compound & symmetry & case & method & remark & result & measured \\
\hline
SrCa$_{2}$F$_{6}$ & I4/mmm, No. 139 & +2% biaxial strain in the (001) plane, other dimensions held & DFT (LDA) & - & electron band mass 0.55 m_e & - \\
WSTe & Pm, No. 6 & +2% biaxial strain in the (001) plane & rev-vdW-DF2 & - & lattice parameter a 5.881 Å; b 3.414 Å; unit-cell parameter c 13.49 Å; mass density 8.424 g cm⁻³; average nearest-neighbor distance 2.534 Å; minimum distance from Te to its nearest neighbors 2.719 Å & - \\
Sr$_{2}$ZrGeO$_{6}$ & Amm2, No. 38 & - & DFT-PBEsol & - & mass density 5.666 g cm⁻³; average nearest-neighbor distance 2.051 Å; lattice parameter a 7.750 Å; b 5.724 Å; unit-cell parameter c 5.748 Å; mean distance between the strontium site and the 5 closest atoms 2.708 Å & - \\
WZ aluminum arsenide & - & -3.6% uniaxial strain along [11-20] & RPBE & - & wavenumber of the lowest-lying optical phonon at the Brillouin zone centre (negative if imaginary) 70.38 cm⁻¹; average high-frequency dielectric constant 9.295 & unstrained AlAs (phase not stated): electronic permittivity = 8.16 (printed as refractive index squared) \\
FeNiB & Ima2, No. 46 & -2.4% uniaxial strain along [010] & DFT-PBEsol & - & average DOS within approximately ±0.2 eV of the Fermi level 0.787 states/eV per atom; spin polarization P close to the Fermi level -34.19 %; largest local spin magnetic moment μ$_{spin}$ 1.760 Bohr magnetons; strain energy 5.150 meV/atom; uniaxial stress (+ tensile, − compressive) -7.999 GPa & - \\
rubidium hexafluorostannate (Rb$_{2}$SnF$_{6}$) & P$\bar{3}$m1, No. 164 & on the lattice of Cs2SnF6 & HSE06@PBE & - & computed E$_{g}$ (direct) 7.565 eV & - \\
YGa2AlN4 & P-42m & - & PET-MAD-S 1.6 (machine-learned potential) & - & elastic constant C$_{44}$ 93.65 GPa & - \\
LuScSi2O7 & C2 & +3.6% biaxial strain in the (100) plane & MACE-MPA-0 (machine-learned potential) & - & atomic volume 12.8 Å^3/atom & - \\
LaSi$_{6}$ & P4/nbm, No. 125 & - & DFT-PBE & doubtful: it includes the strain energy of another functional's geometry & ΔH$_{f}$ 0.03 eV atom⁻¹ & - \\
AuIn3 & I4/mmm & - & DFT-r2SCAN & - & average DOS within approximately ±0.2 eV of the Fermi level 0.397 states/eV per atom; average v$_{F}$ 13.30 10⁵ m/s & - \\
hexagonal diamond Si & P63/mmc & +0.8% uniaxial strain along [0001] & GFN1-xTB (tight binding) & - & hole effective mass (harmonic mean over directions) 0.381 m_e; strain energy 0.668 meV/atom; uniaxial stress (+ tensile, − compressive) 1.210 GPa & unstrained Si (phase not stated): hole mass = 0.16 m_e (lowest hole mass) \\
Pb$_{3}$HgMgTe$_{5}$ & R3m, No. 160 & at 4 GPa & DFT-PBE & - & atomic volume 29.9 Å^3/atom & - \\
WS2 & P63/mmc & -2.4% biaxial strain in the (0001) plane & DFT (LDA) & - & strain energy 20.02 meV/atom; ⟨σ$_{∥}$⟩ (tension positive) -8.153 GPa & - \\
zinc aluminate spinel & - & - & HSE03 & - & computed E$_{g}$ (direct) 5.707 eV & - \\
Ba$_{2}$CuCl$_{4}$I$_{2}$ & I4/mmm, No. 139 & - & DFT-PBE & - & net magnetization 0.03 μB/atom & - \\
GeSi3 & P3m1 & at 4 GPa & GFN1-xTB (tight binding) & doubtful: the gap is so narrow that the bands may be crossed or inverted & computed energy gap 0.10 eV & - \\